{"compound": "In2HfSiO7", "space_group": "Cm", "method": "vdW-DF2", "ΔE_f [eV per atom]": -2.51}
{"compound": "(11-20) BaCaF4 surface", "space_group": "R-3m", "system": "4.2-Å-thick slab", "method": "CHGNet 0.3.0 (machine-learned potential)", "surface energy [J/m2]": 0.34}